DFT results

We ran DFT-r2SCAN on a (001) slab of orthorhombic LaFeSi2 [Cmcm, orthorhombic] (slab thickness = 10.0 Å) and found that its total magnetic moment per atom is 0.5 μ_B/atom.
When orthorhombic Mn2CoAl2B2 [Cmmm, orthorhombic] is calculated with DFT-PBEsol, the total magnetic moment per atom is 0.1 μ_B/atom.
We ran HSE12s on a (100) slab of tetragonal Ni4Cu3 [I4/mmm, tetragonal] (slab thickness = 3.7 Å) and found that its total magnetic moment per atom is 0.6 μ_B/atom.
When cubic CrIr3 [Pm-3m, cubic] is calculated with rMS-RPBEl, the total magnetic moment per atom is 0.3 μ_B/atom.
We ran DFT-PBEsol on a (010) slab of rhombohedral HNiOCl [R3m, rhombohedral] (slab thickness = 6.5 Å) and found that its total magnetic moment per atom is 0.5 μ_B/atom.
When a (110) slab of cubic dimanganese arsenide (Mn2As) [F-43m, cubic] (slab thickness = 3.9 Å) is calculated with DFT (LDA) (remark: doubtful), the total magnetic moment per atom is 0.3 μ_B/atom.
When orthorhombic NbMoHf2O8 [C222, orthorhombic] is calculated with DFT-HSE06, the total magnetic moment per atom is 0.2 μ_B/atom.
When a (100) thin film of MoCo2Pt (thickness ~7 Å, Ni replacing the outermost Co atoms) is calculated with TM, the total magnetic moment per atom is 0.2 μ_B/atom.
We ran DFT-r2SCAN on orthorhombic MgYCo2Cu2 [Imm2, orthorhombic] and found that its total magnetic moment per atom is 0.3 μ_B/atom.
We ran DFT-r2SCAN on a (100) slab of orthorhombic Mn3Ga2Al [Cmmm, orthorhombic] (slab thickness = 5.7 Å) and found that its total magnetic moment per atom is 1.8 μ_B/atom.
When a (100) slab of orthorhombic Co2Pt [Pnma, orthorhombic] (slab thickness = 10.3 Å) is calculated with DFT-HSE06 (remark: doubtful: the cells may be in different spin or electronic states, so their differences needn't come from the stated change), the total magnetic moment per atom is 1.6 μ_B/atom.
When the (010) surface of Na2CrF4 [P21/c] (9.4 Å film) is calculated with r2SCAN+rVV10, the total magnetic moment per atom is 0.6 μ_B/atom.